Calculated properties

[SnCl2(H2O)2](aq), seesaw-shaped, spin multiplicity 1 | B3LYP-D4/C-PCM with no outer waters | largest harmonic vibrational wave number ν̃: 3820 cm^-1
aqueous [LaF3(H2O)5], distorted dodecahedral, singlet | B3LYP-D4/C-PCM with no outer waters | largest harmonic vibrational wave number ν̃: 3842 cm^-1
Co(C3H2O4)2(H2O)2²⁻ (aq), octahedral, quartet, ligand bound by 4 carboxyl O; ligand, in any protonation state: malonate | B3LYP-D4/C-PCM with no outer waters | largest harmonic vibrational wave number ν̃: 3833 cm^-1
aqueous [Cr(OH)3(H2O)3], octahedral, quartet | B3LYP-D4/C-PCM with no outer waters | largest harmonic vibrational wave number ν̃: 3819 cm^-1
SbOCl(OH)4²⁻ (aq), singlet state, octahedral geometry | B3LYP-D4/C-PCM with no outer waters | largest harmonic vibrational wave number ν̃: 3785 cm^-1
aqueous [Ti(C5H7O2)(OH)3(H2O)], distorted octahedral, singlet, ligand bound by 2 carbonyl O; ligand, in any protonation state: acetylacetonate | B3LYP-D4/C-PCM with no outer waters | largest harmonic vibrational wave number ν̃: 3828 cm^-1
aqueous C2H4O7P2⁴⁻, singlet, protonated at alcohol O; ligand, in any protonation state: 1-hydroxyethane-1,1-diphosphonate | B3LYP-D4/C-PCM with no outer waters | largest harmonic vibrational wave number ν̃: 3615 cm^-1
aqueous [ZrF(OH)3(H2O)2], distorted octahedral, singlet | B3LYP-D4/C-PCM with no outer waters | largest harmonic vibrational wave number ν̃: 3844 cm^-1
CH2N4 in an aqueous medium, singlet, protonated at ring N; ligand, in any protonation state: tetrazolate | B3LYP-D4/C-PCM with no outer waters | largest harmonic vibrational wave number ν̃: 3568 cm^-1
[V(H2O)6]²⁺(aq), octahedral, S = 3/2 | B3LYP-D4/C-PCM with no outer waters | largest harmonic vibrational wave number ν̃: 3827 cm^-1
aqueous HP2O7³⁻, singlet, protonated at phosphoryl O; ligand, in any protonation state: pyrophosphate | B3LYP-D4/C-PCM with no outer waters | largest harmonic vibrational wave number ν̃: 3768 cm^-1
[Sn(C2H6O7P2)(OH)2(H2O)2](aq), octahedral, singlet, ligand bound by 2 phosphoryl O, protonated at alcohol O and phosphoryl O ×2; ligand, in any protonation state: 1-hydroxyethane-1,1-diphosphonate | B3LYP-D4/C-PCM with no outer waters | largest harmonic vibrational wave number ν̃: 3778 cm^-1
[RuF3(OH)(H2O)2](aq), S = 1 state in an octahedral environment | B3LYP-D4/C-PCM with no outer waters | largest harmonic vibrational wave number ν̃: 3791 cm^-1
aqueous [CoCl(H2O)5]⁺, octahedral, quartet | B3LYP-D4/C-PCM with no outer waters | largest harmonic vibrational wave number ν̃: 3830 cm^-1
[TeCl2(OH)2(H2O)](aq), five-coordinate, distorted square pyramid, S = 0 | B3LYP-D4/C-PCM with no outer waters | largest harmonic vibrational wave number ν̃: 3824 cm^-1
aqueous [Al(C3H6NO3)(H2O)4]²⁺, octahedral, singlet, ligand bound by 1 amine N and 1 carboxyl O, protonated at alcohol O; ligand, in any protonation state: L-serinate | B3LYP-D4/C-PCM with no outer waters | largest harmonic vibrational wave number ν̃: 3805 cm^-1
aqueous [IrCl(OH)(H2O)4]⁺, octahedral, singlet | B3LYP-D4/C-PCM with no outer waters | largest harmonic vibrational wave number ν̃: 3780 cm^-1
[Cd(C3H4N2)(OH)(H2O)4]⁺ in aqueous solution, octahedral, singlet, ligand bound by 1 ring N, protonated at ring N; ligand, in any protonation state: imidazole | B3LYP-D4/C-PCM with no outer waters | largest harmonic vibrational wave number ν̃: 3839 cm^-1
Hf(C2H3O2)(OH)5²⁻ (aq), distorted pentagonal bipyramidal, singlet, ligand bound by 2 carboxyl O; ligand, in any protonation state: acetate | B3LYP-D4/C-PCM with no outer waters | largest harmonic vibrational wave number ν̃: 3836 cm^-1
[CrCl6]³⁻ trianion in the aqueous phase, octahedral, S = 3/2 | B3LYP-D4/C-PCM with no outer waters | largest harmonic vibrational wave number ν̃: 264 cm^-1
[Co(C2H4N4)(H2O)5]²⁺(aq), octahedral, quartet, ligand bound by 1 ring N, protonated at ring N; ligand, in any protonation state: 3-amino-1,2,4-triazole | B3LYP-D4/C-PCM with no outer waters | largest harmonic vibrational wave number ν̃: 3829 cm^-1
[MnCl2(H2O)4]⁺ in aqueous solution, octahedral coordination, spin multiplicity 5 | B3LYP-D4/C-PCM with no outer waters | largest harmonic vibrational wave number ν̃: 3805 cm^-1
[Ga(CN)(H2O)5]²⁺(aq), octahedral, singlet, ligand bound by 1 C; ligand, in any protonation state: cyanide | B3LYP-D4/C-PCM with no outer waters | largest harmonic vibrational wave number ν̃: 3792 cm^-1
[Cd(C3H3N2)(H2O)5]⁺ in aqueous solution, octahedral, singlet, ligand bound by 1 ring N; ligand, in any protonation state: pyrazole | B3LYP-D4/C-PCM with no outer waters | largest harmonic vibrational wave number ν̃: 3831 cm^-1